DFT results

r²SCAN run on ZrO2 in P42/nmc finished: average high-frequency dielectric constant = 5.074, direction-averaged n(0) = 2.253, birefringence Δn (ne − no) = -0.132 [measured: electronic permittivity 4.9 (tetragonal, average over directions); ZrO2 (baddeleyite, P21/c): size of the birefringence 0.07 (greatest minus least index); ZrO2 (tetragonal, P42/nmc): refractive index 2.05 (film, visible region, approximate)]
PET-MAD-S 1.6 (machine-learned potential) run on Ti3VSi2Ge2 in Pmmm, (001) plane strained biaxially by -0.8% finished: mean atomic volume = 14.7 A^3/atom
r²SCAN run on MnCu2Nb2O8 in C2/c finished: total magnetic moment per atom = 0.23 μ_B/atom
PBEsol run on GeTi3O8 in P312, -3% [0001] uniaxial strain (remark: doubtful) finished: direction-averaged hole mass mh (harmonic mean) = 1.833 m_e